Relaxed structures from a DFT study of Ta on Si's site at the C core of the 30° Shockley partial in SiC (F-43m)

They can include metastable forms and reference structures, such as a clean host or a free molecule. Learned potentials proposed many of the starting structures, and made any amorphous part.

The defect in the dipole's cell (C288Si287Ta, net moment 1 μB), relaxed in r2SCAN:
576
Lattice="16.4965 -15.1155 0.7512 15.6266 15.1155 -0.6638 0 0 12.3218" pbc="T T T"
C 9.607 7.237 -0.28
Si 20.34 5.344 -0.165
C 20.32 7.222 -0.168
Si 11.406 7.857 -0.193
Si 22.09 7.854 -0.222
C 11.424 9.751 -0.17
Si 18.617 2.83 -0.082
C 13.22 4.708 -0.149
C 18.571 4.712 -0.124
Si 15.002 5.335 -0.125
C 14.986 7.222 -0.133
Si 16.767 7.849 -0.127
C 16.771 9.735 -0.1
Si 13.221 10.371 -0.106
Si 18.548 10.36 -0.116
C 18.567 12.246 -0.06
Si 11.654 0.285 0.036
C 13.269 12.262 -0.034
Si 15.068 12.897 -0.013
Si 20.633 -2.186 0.175
C 9.985 -0.448 0.182
C 22.519 -5.327 0.313
C 24.322 -2.757 0.331
Si 9.991 -2.302 0.259
Si 8.25 -4.827 0.382
Si 24.315 -4.677 0.383
C 8.266 -3.011 0.395
C 6.46 -5.399 0.463
Si 4.704 -2.234 0.564
Si 26.15 -2.173 0.653
C 4.716 -0.335 0.695
C 31.682 -0.322 0.85
Si 3.035 0.321 0.761
Si 29.928 0.316 0.9
C 3.229 2.213 0.918
C 26.304 -0.286 0.957
Si 5.049 2.822 0.978
Si 26.524 2.892 1.139
C 5.095 4.717 1.055
C 26.546 4.763 1.172
Si 6.896 5.333 1.184
Si 8.707 7.878 1.235
C 8.775 2.126 1.279
C 24.752 2.347 1.258
C 10.519 4.698 1.317
Si 22.994 5.384 1.29
C 22.983 7.25 1.301
C 7.333 -0.523 1.371
Si 10.558 2.802 1.368
Si 21.271 2.845 1.401
C 15.902 4.708 1.424
C 21.235 4.726 1.366
Si 12.311 5.331 1.374
Si 17.676 5.337 1.416
C 12.302 7.223 1.36
C 17.656 7.22 1.409
Si 14.092 7.85 1.404
Si 19.431 7.846 1.383
C 14.105 9.74 1.433
C 19.427 9.726 1.407
C 23.088 -0.308 1.49
Si 19.601 0.32 1.548
C 14.178 2.191 1.464
C 19.515 2.205 1.463
Si 15.95 2.823 1.468
Si 15.892 10.368 1.451
C 15.931 12.258 1.515
Si 17.717 12.894 1.507
C 12.531 -0.333 1.613
C 17.846 -0.318 1.579
Si 8.983 0.235 1.592
Si 14.282 0.305 1.576
Si 24.728 0.528 1.593
C 14.401 -12.904 1.695
Si 16.183 -12.273 1.674
C 16.231 -10.383 1.732
Si 18.017 -9.754 1.741
Si 16.221 -4.721 1.736
C 16.175 -2.836 1.684
Si 12.612 -2.22 1.707
Si 17.943 -2.203 1.68
Si 12.692 -9.741 1.782
C 12.693 -7.862 1.8
C 18.032 -7.863 1.763
Si 14.466 -7.235 1.766
Si 19.819 -7.236 1.796
C 14.448 -5.351 1.752
C 19.811 -5.345 1.777
Si 10.894 -4.756 1.827
Si 21.597 -4.708 1.824
C 10.867 -2.886 1.799
C 21.557 -2.82 1.76
Si 23.334 -2.157 1.783
C 23.412 -7.875 1.913
Si 9.137 -7.257 1.904
C 9.127 -5.392 1.921
Si 7.35 -2.326 1.887
C 25.22 -5.327 1.96
Si 5.572 -4.772 2.019
Si 27.026 -4.725 2.11
C 5.581 -2.903 2.055
C 27.066 -2.833 2.188
Si 5.773 0.264 2.163
Si 28.884 -2.216 2.265
C 2.178 -0.326 2.292
Si 0.435 0.315 2.335
C 29.03 -0.323 2.419
Si 27.297 0.323 2.506
C 5.977 2.152 2.507
C 27.378 2.223 2.648
Si 25.662 5.381 2.736
Si 7.807 2.737 2.757
Si 23.891 2.946 2.827
C 7.809 4.662 2.75
C 23.877 4.797 2.819
Si 9.603 5.319 2.83
C 9.606 7.228 2.801
C 22.164 2.224 2.941
C 13.217 4.704 2.932
Si 20.343 5.348 2.915
C 14.986 7.222 2.947
C 20.323 7.228 2.912
Si 11.402 7.854 2.887
Si 22.095 7.863 2.858
C 11.42 9.75 2.911
Si 22.224 0.333 3.04
C 11.479 2.179 2.952
C 16.856 2.197 3.019
Si 13.263 2.816 2.982
Si 18.619 2.831 2.997
C 18.574 4.714 2.955
Si 15.001 5.334 2.956
Si 16.768 7.85 2.954
C 16.776 9.738 2.981
Si 13.216 10.37 2.976
Si 18.557 10.364 2.964
C 13.259 12.262 3.05
C 18.596 12.256 3.018
C 15.196 -0.323 3.121
C 20.487 -0.309 3.115
Si 11.589 0.295 3.125
Si 16.948 0.311 3.104
Si 15.056 12.896 3.07
C 17.055 -12.904 3.205
Si 18.85 -12.273 3.216
C 13.517 -2.846 3.245
C 18.855 -2.831 3.244
Si 15.275 -2.208 3.213
C 9.801 -0.354 3.219
Si 13.529 -12.268 3.255
C 13.568 -10.38 3.306
C 18.902 -10.382 3.283
Si 15.346 -9.751 3.282
Si 20.698 -9.76 3.335
C 15.356 -7.863 3.302
Si 17.136 -7.235 3.3
C 11.793 -5.372 3.349
C 17.122 -5.347 3.285
Si 13.556 -4.729 3.295
Si 18.902 -4.718 3.3
Si 9.951 -2.234 3.321
Si 20.629 -2.192 3.26
C 10.034 -7.872 3.417
C 20.719 -7.862 3.35
Si 11.806 -7.245 3.355
Si 22.513 -7.232 3.425
C 22.52 -5.324 3.393
C 24.331 -2.747 3.408
C 6.456 -5.379 3.543
Si 8.222 -4.749 3.467
Si 24.317 -4.674 3.462
C 8.187 -2.838 3.478
Si 4.76 -2.246 3.641
Si 26.18 -2.185 3.731
C 4.922 -0.351 3.745
Si 3.133 0.303 3.822
C 31.652 -0.324 3.938
C 26.42 -0.318 4.049
Si 29.905 0.316 3.992
Si 24.774 0.526 3.958
C 3.254 2.2 3.991
Si 5.066 2.813 4.047
C 5.1 4.712 4.126
Si 26.538 2.899 4.225
C 24.781 2.34 4.344
C 26.552 4.767 4.255
Si 6.902 5.321 4.252
Si 8.706 7.875 4.313
C 8.746 2.124 4.392
C 10.515 4.692 4.4
C 21.234 4.729 4.447
Si 22.993 5.389 4.377
C 12.302 7.221 4.441
C 22.984 7.255 4.381
C 14.183 2.193 4.542
C 19.513 2.206 4.543
Si 10.55 2.794 4.456
Si 15.953 2.825 4.547
Si 21.268 2.847 4.484
C 15.904 4.71 4.503
Si 12.309 5.328 4.455
Si 17.678 5.338 4.495
C 17.658 7.222 4.489
Si 14.092 7.849 4.484
Si 19.432 7.848 4.464
C 14.106 9.739 4.512
C 19.429 9.727 4.49
Si 15.893 10.368 4.53
C 23.197 -0.272 4.595
Si 14.29 0.307 4.636
Si 19.591 0.321 4.637
C 15.935 12.258 4.59
Si 17.721 12.895 4.579
C 12.541 -0.332 4.656
C 17.841 -0.318 4.662
C 14.393 -12.904 4.777
Si 16.177 -12.271 4.756
C 16.228 -10.381 4.813
Si 18.013 -9.75 4.822
C 18.031 -7.86 4.843
Si 14.468 -7.235 4.848
C 14.451 -5.351 4.836
Si 16.222 -4.721 4.818
C 10.864 -2.867 4.84
C 16.176 -2.836 4.767
C 21.573 -2.805 4.839
Si 12.616 -2.218 4.771
Si 17.943 -2.202 4.762
Si 8.929 0.257 4.805
Si 12.696 -9.74 4.864
C 12.696 -7.863 4.884
Si 19.819 -7.231 4.876
C 19.814 -5.338 4.857
Si 10.895 -4.747 4.888
Si 21.603 -4.699 4.904
Si 23.363 -2.138 4.87
C 23.414 -7.883 4.987
Si 9.138 -7.255 4.966
C 9.13 -5.39 4.967
C 25.218 -5.328 5.04
Si 5.574 -4.77 5.11
Si 7.339 -2.302 5.116
Si 27.024 -4.727 5.195
C 5.578 -2.903 5.163
C 27.061 -2.834 5.282
C 2.196 -0.324 5.337
Si 28.877 -2.211 5.354
Si 0.446 0.315 5.392
Si 5.715 0.291 5.381
C 29.005 -0.317 5.523
Si 27.25 0.335 5.607
C 5.951 2.181 5.6
C 7.34 -0.489 5.674
C 27.378 2.228 5.735
Si 7.793 2.765 5.846
C 7.803 4.68 5.83
Si 25.657 5.385 5.816
Si 23.896 2.906 5.896
C 23.881 4.777 5.894
Si 9.602 5.326 5.91
C 9.607 7.233 5.88
Si 22.094 7.86 5.939
C 11.501 2.186 6.031
C 22.161 2.226 6.016
C 13.223 4.711 6.012
C 18.573 4.715 6.036
Si 15.005 5.338 6.036
Si 20.342 5.347 5.996
C 14.988 7.224 6.028
C 20.323 7.226 5.992
Si 11.404 7.855 5.968
Si 16.769 7.851 6.034
C 11.424 9.749 5.991
Si 18.551 10.363 6.045
Si 22.258 0.345 6.103
C 16.856 2.198 6.101
Si 13.274 2.826 6.06
Si 18.619 2.831 6.079
C 16.773 9.737 6.061
Si 13.22 10.371 6.055
C 18.572 12.248 6.1
C 13.269 12.261 6.127
Si 15.068 12.897 6.149
C 9.981 -0.363 6.243
C 15.186 -0.32 6.2
C 20.504 -0.302 6.18
Si 11.675 0.3 6.185
Si 16.942 0.312 6.185
C 17.059 -12.904 6.278
Si 13.527 -12.269 6.34
Si 18.854 -12.274 6.289
C 13.509 -2.841 6.322
C 18.859 -2.829 6.324
Si 15.272 -2.206 6.292
Si 20.633 -2.185 6.336
C 13.569 -10.38 6.389
C 18.904 -10.382 6.357
Si 15.347 -9.751 6.364
Si 20.699 -9.761 6.409
C 15.357 -7.863 6.384
C 20.72 -7.863 6.427
Si 11.802 -7.24 6.433
Si 17.137 -7.234 6.381
C 11.784 -5.362 6.423
C 17.124 -5.346 6.366
Si 13.552 -4.725 6.374
Si 18.904 -4.716 6.38
Si 9.995 -2.256 6.389
C 10.026 -7.857 6.497
Si 22.512 -7.232 6.499
C 22.518 -5.326 6.471
Si 8.257 -4.816 6.538
Si 24.314 -4.677 6.543
C 8.278 -2.993 6.537
C 24.321 -2.757 6.491
C 6.466 -5.391 6.623
Si 4.71 -2.231 6.723
Si 26.15 -2.173 6.814
C 4.74 -0.334 6.84
Si 3.05 0.32 6.916
C 31.682 -0.322 7.013
C 26.304 -0.286 7.118
Si 29.928 0.316 7.062
C 3.232 2.213 7.074
Si 5.049 2.828 7.128
C 5.094 4.723 7.209
Si 26.524 2.893 7.3
C 26.546 4.763 7.334
Si 6.896 5.345 7.325
C 7.375 -0.496 7.42
C 8.782 2.159 7.449
C 24.752 2.347 7.419
Si 8.707 7.882 7.392
Si 10.566 2.817 7.527
C 10.525 4.708 7.478
C 21.236 4.729 7.527
Si 12.315 5.338 7.535
Si 22.996 5.387 7.451
C 12.305 7.228 7.522
C 22.985 7.255 7.461
Si 19.435 7.852 7.544
C 14.185 2.197 7.625
C 19.516 2.206 7.624
Si 15.955 2.827 7.629
Si 21.272 2.846 7.562
C 15.906 4.712 7.584
Si 17.68 5.341 7.576
C 17.66 7.225 7.57
Si 14.094 7.853 7.565
C 14.108 9.743 7.594
C 19.434 9.733 7.567
Si 15.895 10.37 7.612
C 17.847 -0.317 7.74
C 23.088 -0.308 7.651
Si 9.01 0.277 7.683
Si 14.296 0.31 7.729
Si 19.602 0.321 7.709
C 15.936 12.26 7.676
Si 17.723 12.896 7.667
Si 16.184 -12.273 7.836
C 16.176 -2.834 7.846
Si 17.944 -2.202 7.841
C 12.551 -0.326 7.755
Si 24.728 0.529 7.754
C 14.401 -12.904 7.857
C 16.231 -10.383 7.893
Si 18.016 -9.754 7.903
Si 12.692 -9.741 7.943
C 18.032 -7.863 7.924
Si 14.467 -7.234 7.927
C 14.449 -5.35 7.914
C 19.811 -5.344 7.938
Si 16.222 -4.72 7.897
C 10.872 -2.873 7.932
C 21.557 -2.819 7.921
Si 12.62 -2.215 7.86
Si 23.334 -2.156 7.943
C 12.694 -7.861 7.961
Si 19.819 -7.235 7.956
Si 10.897 -4.748 7.976
Si 21.597 -4.707 7.984
Si 7.366 -2.293 8.018
C 23.411 -7.867 8.063
Si 9.137 -7.249 8.064
C 9.129 -5.38 8.08
C 25.22 -5.324 8.119
Si 5.58 -4.761 8.178
C 5.596 -2.888 8.211
Si 27.027 -4.723 8.27
C 27.067 -2.832 8.349
Si 5.813 0.281 8.294
Si 28.885 -2.216 8.426
C 2.193 -0.325 8.45
Si 0.444 0.315 8.495
C 29.03 -0.322 8.58
Si 27.297 0.323 8.667
C 5.98 2.171 8.655
C 27.379 2.223 8.81
Si 7.791 2.809 8.881
C 7.8 4.71 8.889
Si 25.662 5.383 8.897
Si 23.891 2.947 8.988
C 23.877 4.799 8.979
Si 9.605 5.337 8.985
C 9.609 7.241 8.96
Si 11.406 7.861 9.048
Si 22.097 7.868 9.018
C 11.487 2.192 9.11
C 22.164 2.225 9.102
Si 13.271 2.825 9.142
C 13.223 4.712 9.093
C 18.575 4.716 9.116
Si 15.005 5.338 9.116
Si 20.344 5.35 9.076
C 14.99 7.226 9.108
C 20.325 7.231 9.073
Si 16.771 7.853 9.114
C 16.78 9.742 9.141
C 11.422 9.755 9.072
Si 13.219 10.374 9.136
Si 18.561 10.368 9.125
C 9.882 -0.381 9.244
Si 22.224 0.333 9.201
C 16.857 2.198 9.181
Si 18.62 2.832 9.159
C 13.261 12.265 9.21
C 18.604 12.261 9.178
Si 15.059 12.898 9.23
C 15.194 -0.321 9.283
C 20.487 -0.308 9.277
Si 11.627 0.308 9.263
Si 16.947 0.312 9.267
C 17.058 -12.904 9.365
Si 13.529 -12.268 9.416
Si 18.854 -12.274 9.375
C 18.905 -10.382 9.443
Si 15.347 -9.751 9.443
C 17.122 -5.347 9.446
C 13.515 -2.843 9.404
C 18.855 -2.831 9.406
Si 15.275 -2.206 9.374
Si 20.629 -2.192 9.422
C 13.568 -10.379 9.467
Si 20.7 -9.758 9.493
C 15.356 -7.863 9.463
C 20.721 -7.86 9.51
Si 11.805 -7.241 9.514
Si 17.136 -7.234 9.461
C 11.791 -5.365 9.504
Si 13.555 -4.726 9.455
Si 18.902 -4.718 9.461
Si 9.965 -2.242 9.459
C 10.034 -7.868 9.576
Si 22.514 -7.229 9.581
C 22.521 -5.322 9.553
Si 8.222 -4.734 9.628
Si 24.318 -4.672 9.623
C 8.188 -2.804 9.633
C 24.331 -2.746 9.568
C 6.459 -5.372 9.704
Si 4.773 -2.242 9.798
Si 26.18 -2.184 9.892
C 4.959 -0.346 9.899
Si 3.15 0.304 9.981
C 31.656 -0.323 10.097
Si 24.774 0.527 10.118
C 26.42 -0.317 10.21
Si 29.907 0.317 10.152
C 3.258 2.2 10.15
Si 5.067 2.816 10.204
C 5.102 4.715 10.285
Si 26.538 2.9 10.385
C 26.552 4.768 10.415
Si 6.9 5.338 10.407
C 8.713 2.31 10.491
C 24.781 2.341 10.505
Si 22.993 5.389 10.538
C 22.983 7.255 10.542
Si 8.708 7.882 10.474
Si 10.558 2.824 10.61
Si 21.268 2.847 10.645
C 10.526 4.717 10.559
C 21.234 4.729 10.608
Si 12.316 5.341 10.615
C 12.306 7.23 10.601
Si 19.432 7.847 10.625
Si 14.095 7.853 10.644
C 14.181 2.194 10.703
C 19.512 2.205 10.705
Si 15.953 2.824 10.709
C 15.904 4.71 10.664
Si 17.678 5.338 10.657
C 17.657 7.221 10.65
C 14.109 9.743 10.673
C 19.428 9.726 10.651
Si 15.895 10.37 10.691
C 15.937 12.26 10.75
Si 17.724 12.896 10.739
C 12.533 -0.332 10.821
C 17.838 -0.318 10.825
C 23.197 -0.272 10.756
Si 14.285 0.306 10.802
Si 19.59 0.321 10.799
C 14.394 -12.903 10.938
Si 16.179 -12.271 10.916
C 16.173 -2.835 10.929
Si 12.611 -2.218 10.933
Si 17.941 -2.203 10.924
Ta 8.868 0.305 10.9
C 16.229 -10.381 10.974
Si 18.015 -9.75 10.983
Si 12.695 -9.738 11.025
C 12.695 -7.859 11.044
C 18.032 -7.86 11.004
Si 14.467 -7.233 11.009
Si 19.821 -7.232 11.038
C 14.448 -5.349 10.996
C 19.815 -5.339 11.018
Si 10.893 -4.748 11.047
Si 16.221 -4.72 10.979
C 10.859 -2.869 11
C 21.574 -2.806 11.001
Si 23.363 -2.138 11.031
C 23.414 -7.873 11.149
Si 9.137 -7.253 11.125
C 9.127 -5.386 11.127
Si 21.604 -4.7 11.066
C 25.219 -5.324 11.201
Si 5.573 -4.772 11.271
C 5.573 -2.907 11.323
Si 7.331 -2.292 11.307
Si 27.025 -4.724 11.356
C 27.062 -2.832 11.443
Si 28.878 -2.21 11.515
C 2.201 -0.322 11.493
Si 0.449 0.315 11.55
Si 5.711 0.286 11.567
C 29.006 -0.316 11.683
Si 27.251 0.336 11.767
C 5.944 2.186 11.763
C 27.378 2.228 11.895
C 7.28 -0.532 12.032
Si 7.77 2.805 12.01
C 7.799 4.704 12
Si 25.657 5.384 11.976
Si 23.896 2.905 12.057
C 23.881 4.776 12.054
Si 9.605 5.333 12.072
C 11.486 2.179 12.19
C 22.16 2.226 12.177
Si 13.268 2.82 12.221
C 20.503 -0.303 12.341
Si 16.937 0.31 12.348
Si 22.258 0.344 12.264
C 16.853 2.196 12.263
C 17.061 -12.904 12.439
C 15.177 -0.322 12.366
Si 13.528 -12.268 12.5
Si 18.857 -12.274 12.45
C 13.569 -10.379 12.548
C 18.906 -10.383 12.518
Si 15.347 -9.751 12.524
C 15.357 -7.863 12.544
Si 17.137 -7.234 12.542
C 17.123 -5.347 12.526
Si 13.549 -4.725 12.536
Si 18.904 -4.717 12.541
C 13.503 -2.841 12.486
C 18.858 -2.83 12.484
Si 15.266 -2.207 12.455
Si 20.702 -9.764 12.572
C 20.721 -7.865 12.59
Si 11.8 -7.238 12.594
C 11.78 -5.36 12.587
C 10.025 -7.858 12.657
Si 22.514 -7.234 12.665
